{"formula": "HfAu5", "sg": "C2/m", "xc": "r²SCAN", "minimum nearest-neighbour distance [Å]": 2.837}
{"formula": "Rh1 Ti1 Zn1(11-20) surface", "sg": "P-3m1, trigonal", "case": "4.3 Å thick", "xc": "r²SCAN", "specific surface energy [J m⁻²]": 1.69}
{"formula": "ordered NbCu2Al0.25Ga0.75", "sg": "I4/mmm, tetragonal", "xc": "BEEF-vdW", "heat of formation [eV atom⁻¹]": -0.04}
{"formula": "Al1 O6 Sr2 Zr1", "sg": "Fm-3m, cubic", "case": "tungsten-for-zirconium substitution, substitution level 1/4", "xc": "HSE06", "DOS near EF (about ±0.4 eV) [states/eV per atom]": 0.217}